Simulation summary

At the r2SCAN+rVV10 level, a Cl atom (bonded to Ta, and to Ga of the surface; one of 4 alike) of intact adsorbed TaCl5 on clean GaN(10-10) slab (at a coverage of 1.01/nm²) (remark: partly dissociated, with a bond stretched by over 18%) shows a d(Cl–Ta) of 2.59 Å, a length of the Cl-Ga bond to the substrate of 2.34 Å and a perpendicular height above the outermost heavy atom of the adsorbate-free substrate of 2.0 Å.
According to r2SCAN+rVV10, a Cl atom (in Cl4Ta; bonded to Ta, and to Cu of the surface; one of 3 alike) of the adsorbed product of the step TaCl5 → TaCl4* + Cl* on bare Cu(111) (coverage 1.14 per nm²) (remark: the product may have lower forms) has a d(Cl–Ta) of 2.39 Å, a length of the Cl-Cu bond to the substrate of 2.47 Å and a perpendicular height above the outermost heavy atom of the adsorbate-free substrate of 2.5 Å.